Calculated properties

Within DD-PBE0 on HSE06 geometries, tantalum in an interstitial position in diamond cubic Si in Fd-3m, #227 (charge state +1, S = 1, approximately C_3v symmetry) (remark: the ground state is unsure; sensitive to the k-mesh) is found to have a net spin on all the Si atoms of 1.40 electrons and a net spin on all the Ta atoms of 0.60 electrons.